First-principles data

r2SCAN with HSE06 band edges gives Sb_Sn in SnCaO3 (R-3, rhombohedral) (defect formation energy minimized over growth conditions) an E_form (EF at midgap) of -0.64 eV.
r2SCAN with HSE06 band edges predicts that Nd on Sn's site in Ga4SnO7 (Pmn21) (in the growth that favours it most) (remark: further charges may be stable) has an E_form (EF at midgap) of 0.63 eV.
r2SCAN with HSE06 band edges predicts that W on Mo's site in WMoO6 (Amm2) (in the growth that favours it most) has an E_form (EF at midgap) of 0.03 eV.
r2SCAN+rVV10 with HSE06 band edges gives Gd on Cd's site in CdIn4P4Se (R3m) (in the growth that favours it most) an E_form (EF at midgap) of 1.16 eV.
r2SCAN with HSE06 band edges predicts that Gd_Ga in beta-Ga2O3 (most favourable growth environment for this defect, position 4i, (x, y, z) = (0.34, 0, 0.19)) has an E_form (EF at midgap) of 1.71 eV.
r2SCAN with HSE06 band edges predicts that vanadium incorporated on the Te sublattice in β-PbTeO3 (defect formation energy minimized over growth conditions) (remark: further charges may be stable) has an E_form (EF at midgap) of 0.44 eV.
r2SCAN with HSE06 band edges gives K_Ba in TaYBa2O6 (I4/m, tetragonal) (defect formation energy minimized over growth conditions) an E_form (EF at midgap) of -0.54 eV.
r2SCAN with HSE06 band edges gives Al_Hf in ordered Hf0.25Zr0.75O2 (P1, triclinic) (defect formation energy minimized over growth conditions) an E_form (EF at midgap) of 0.98 eV.
r2SCAN with HSE06 band edges predicts that a native vanadium interstitial in VTa9O25 (I-4, tetragonal) (defect formation energy minimized over growth conditions) (remark: further charges may be stable) has an E_form (EF at midgap) of -1.07 eV.
r2SCAN with HSE06 band edges gives Ba_Sr in WSrBa2O6 (C2/m, monoclinic) (defect formation energy minimized over growth conditions) (remark: further charges may be stable) an E_form (EF at midgap) of 0.53 eV.
r2SCAN with HSE06 band edges gives Nb_Al in NbAlSr4O8 (P2_1/c, monoclinic) (defect formation energy minimized over growth conditions) (remark: further charges may be stable) an E_form (EF at midgap) of -2.06 eV.
r2SCAN with HSE06 band edges gives La_Ba in HfBaF6 (Cmme, orthorhombic) (defect formation energy minimized over growth conditions) (remark: further charges may be stable) an E_form (EF at midgap) of -1.41 eV.
r2SCAN with HSE06 band edges gives Mg_Sc in calcite-type ScBO3 (defect formation energy minimized over growth conditions) (remark: further charges may be stable) an E_form (EF at midgap) of -0.15 eV.
r2SCAN+rVV10 with HSE06 band edges gives Ti_Nb in NbOF3 (Cmcm, orthorhombic) (defect formation energy minimized over growth conditions) (remark: further charges may be stable) an E_form (EF at midgap) of 1.59 eV.
r2SCAN with HSE06 band edges predicts that Ca_i in Lu2CaO4 (Pnma, orthorhombic) (defect formation energy minimized over growth conditions) (remark: further charges may be stable) has an E_form (EF at midgap) of 2.26 eV.
r2SCAN with HSE06 band edges gives Mo_Nb in Wadsley–Roth Nb9O25P (I-4, tetragonal) (8g (0.11, 0.22, -0.01), in the defect's most favourable growth limit) (remark: further charges may be stable; By its imaginary polar vibration the perfect crystal would distort at 0 K, and these numbers are for the undistorted form) an E_form (EF at midgap) of -0.83 eV.
r2SCAN with HSE06 band edges gives Al_Ge in K2GeI6O18 (R-3, rhombohedral) (Δμ from equilibrium with the host's decomposition products) an E_form (EF at midgap) of -0.72 eV.
r2SCAN with HSE06 band edges predicts that Bi_Mg in trirutile-type MgBi2O6 (Δμ from equilibrium with the host's decomposition products) (remark: further charges may be stable; Its formation energy is below zero at every Fermi level, so either the crystal takes up this defect in bulk, or a competing phase that would limit it isn't listed) has an E_form (EF at midgap) of -1.38 eV.
r2SCAN with HSE06 band edges predicts that Cl on O's site in Nb2MoO8 (P1) (site 1a at 1.0 0.55 0.0, in the growth that favours it most) (remark: further charges may be stable) has an E_form (EF at midgap) of 0.66 eV.
r2SCAN with HSE06 band edges predicts that Bi_Ba in Bi2BaB4O10 (P2_1/c, monoclinic) (defect formation energy minimized over growth conditions) (remark: further charges may be stable) has an E_form (EF at midgap) of 0.74 eV.
r2SCAN with HSE06 band edges gives K_Ba in Ba5Si2N6 (P2_12_12_1, orthorhombic) (Wyckoff 4a, (x, y, z) = (0.17, 0.74, 0.23), μi fixed by the compound's decomposition products) an E_form (EF at midgap) of 1.11 eV.
r2SCAN with HSE06 band edges predicts that Pd_Si in diamond cubic Si (defect formation energy minimized over growth conditions) (remark: further charges may be stable) has an E_form (EF at midgap) of 2.25 eV.
r2SCAN with HSE06 band edges gives Sb_Sn in Ta2SnO6 (C2/c, monoclinic) (defect formation energy minimized over growth conditions) (remark: further charges may be stable) an E_form (EF at midgap) of 0.12 eV.
r2SCAN with HSE06 band edges gives As_Te in AgAsTeO6 (P-31c, trigonal) (Δμ from equilibrium with the host's decomposition products) (remark: further charges may be stable) an E_form (EF at midgap) of 0.55 eV.
r2SCAN with HSE06 band edges gives F on O's site in Nb2O5 (P1) (site 1a at 0.86 0.31 0.41, in the growth that favours it most) (remark: further charges may be stable) an E_form (EF at midgap) of -0.90 eV.
r2SCAN with HSE06 band edges gives Pb_Zr in ordered PbZr0.5Ti0.5O3 (P4mm, tetragonal) (defect formation energy minimized over growth conditions) an E_form (EF at midgap) of 0.80 eV.
r2SCAN+rVV10 with HSE06 band edges gives As_Ge in ordered Sn0.125Ge0.875Te (R3m, rhombohedral) (9b site (0.17, 0.83, 0.33), under growth conditions most favorable to the defect) an E_form (EF at midgap) of 0.78 eV.
r2SCAN with HSE06 band edges gives Mg_Zn in Zn2MgN2 (P-3m1, trigonal) (Δμ from equilibrium with the host's decomposition products) an E_form (EF at midgap) of 0.28 eV.
r2SCAN with HSE06 band edges gives Mg_Ga in Ga3Sr3SbSi2O14 (P321, trigonal) (defect formation energy minimized over growth conditions) (remark: further charges may be stable) an E_form (EF at midgap) of 0.59 eV.
r2SCAN with HSE06 band edges gives interstitial F in rhombohedral LaOF (R-3m) (in the growth that favours it most) an E_form (EF at midgap) of -0.24 eV.
r2SCAN with HSE06 band edges gives Mo on V's site in HfV2O7 (Pa-3) (in the growth that favours it most) (remark: further charges may be stable) an E_form (EF at midgap) of -0.73 eV.
r2SCAN with HSE06 band edges gives Gd_Bi in Bi2TeO6 (P2_1/c, monoclinic) (Δμ from equilibrium with the host's decomposition products) an E_form (EF at midgap) of 0.95 eV.